compound, case, functional, remark, minimum energy thermochemically required for the reaction at 0 K [eV]
gas-phase dissociative ionization e⁻ + CrO2(OEt)2 → CrO(OEt)2⁺ + O + 2 e⁻, -, B2GP-PLYP-D3(BJ)//ωB97X-D3(BJ), not checked against measurements; the double hybrid and the other functionals disagree; spin-contaminated, 14.60
the gas-phase ion-pair formation e⁻ + BMe2(Me-amd) → BMe(Me-amd)⁺ + CH3⁻ + e⁻, "Me-amd: N,N'-dimethylacetamidinato", r2SCAN-D4//ωB97X-D3(BJ), not checked against measurements, 8.47
gas-phase dissociative ionization e⁻ + PdCpH → PdCp⁺ + H + 2 e⁻, -, ωB97M-V//ωB97X-D3(BJ), not checked against measurements, 9.31
gas-phase dissociative ionization e⁻ + AsH2(hmds) → AsH(hmds)⁺ + H + 2 e⁻, hmds: bis(trimethylsilyl)amido, PBE0-D3(BJ)//ωB97X-D3(BJ), not checked against measurements, 9.40
gas-phase dissociative electron attachment e⁻ + Ti(OMe)4(AsH3) → Ti(OMe)3(AsH3)⁻ + OCH3, -, PBE0-D3(BJ)//ωB97X-D3(BJ), not checked against measurements; a ground state's spin is unsure, 3.81
gas-phase dissociative ionization e⁻ + V(vinyl)4 → V(vinyl)3⁺ (rearranged) + C2H3 + 2 e⁻, -, r2SCAN-D4//ωB97X-D3(BJ), not checked against measurements, 8.51
the gas-phase dissociative ionization e⁻ + Cr(CO)5(N2) → Cr(CO)4(N2)⁺ + CO + 2 e⁻, -, PBE0-D3(BJ)//ωB97X-D3(BJ), the double hybrid and the other functionals disagree; a ground state's spin is unsure, 9.25
gas-phase ion-pair formation e⁻ + PtCl2(PMe3) → PtCl2⁻ + PMe3⁺ + e⁻, -, r2SCAN-D4//ωB97X-D3(BJ), not checked against measurements, 7.23
gas-phase dissociative ionization e⁻ + Pt(C2Me2)(CO)2 → Pt(CO)2 + MeC≡CMe⁺ + 2 e⁻, C2Me2: 2-butyne, ωB97M-V//ωB97X-D3(BJ), not checked against measurements, 10.46
gas-phase dissociative ionization e⁻ + TiCl(NMe2)2 → TiCl(NMe2) + NMe2⁺ (rearranged) + 2 e⁻, -, r2SCAN-D4//ωB97X-D3(BJ), not checked against measurements, 9.43
gas-phase ion-pair formation e⁻ + LaCl2(NEt2) → LaCl2⁻ + NEt2⁺ (rearranged) + e⁻, -, CCSD(T)//ωB97X-D3(BJ), not checked against measurements, 7.50
the gas-phase dissociative electron attachment e⁻ + RhCp(vtms) → Rh(vtms) + Cp⁻, vtms: vinyltrimethylsilane, r2SCAN-D4//ωB97X-D3(BJ), not checked against measurements, 1.94
the gas-phase ion-pair formation e⁻ + PH2(hmds) → PH(hmds)⁺ + H⁻ + e⁻, hmds: bis(trimethylsilyl)amido, B2GP-PLYP-D3(BJ)//ωB97X-D3(BJ), not checked against measurements, 8.96
gas-phase dissociative ionization e⁻ + MgPh2 → MgPh⁺ + Ph + 2 e⁻, -, r2SCAN-D4//ωB97X-D3(BJ), not checked against measurements, 9.43
gas-phase ion-pair formation e⁻ + Hf(OMe)4(SMe2) → Hf(OMe)3(SMe2)⁺ + OCH3⁻ + e⁻, -, ωB97M-V//ωB97X-D3(BJ), not checked against measurements, 7.79
gas-phase dissociative electron attachment e⁻ + HfCl3(hmds) → HfCl2(hmds)⁻ + Cl, hmds: bis(trimethylsilyl)amido, B2GP-PLYP-D3(BJ)//ωB97X-D3(BJ), not checked against measurements, 4.28
the gas-phase dissociative electron attachment e⁻ + MgCl(NiPr2) → MgCl⁻ + NiPr2, -, ωB97M-V//ωB97X-D3(BJ), not checked against measurements, 1.51
gas-phase ion-pair formation e⁻ + CoCp(SMe2) → Co(SMe2)⁺ + Cp⁻ + e⁻, -, r2SCAN-D4//ωB97X-D3(BJ), not checked against measurements, 7.97
gas-phase ion-pair formation e⁻ + BMe2(dmp) → BMe2⁻ + dmp⁺ (rearranged) + e⁻, dmp: 3-dimethylaminopropyl, r2SCAN-D4//ωB97X-D3(BJ), not checked against measurements, 9.76
the gas-phase dissociative electron attachment e⁻ + NbF5(OMe2) → NbF4(OMe2) + F⁻, -, PBE0-D3(BJ)//ωB97X-D3(BJ), not checked against measurements, 2.04
the gas-phase dissociative ionization e⁻ + Mg(EtCp)F → Mg(EtCp) + F⁺ + 2 e⁻, -, ωB97M-V//ωB97X-D3(BJ), not checked against measurements, 23.58
gas-phase dissociative ionization e⁻ + WO2(NEt2)2 → WO2(NEt2) + NEt2⁺ (rearranged) + 2 e⁻, -, ωB97M-V//ωB97X-D3(BJ), not checked against measurements, 8.92
gas-phase dissociative ionization e⁻ + AlCl2(Me-amd) → AlCl(Me-amd) + Cl⁺ + 2 e⁻, "Me-amd: N,N'-dimethylacetamidinato", CCSD(T)//ωB97X-D3(BJ), not checked against measurements, 18.25
gas-phase dissociative ionization e⁻ + TeCl(OSiMe3) → TeCl⁺ + OSiMe3 + 2 e⁻, -, B2GP-PLYP-D3(BJ)//ωB97X-D3(BJ), not checked against measurements, 11.74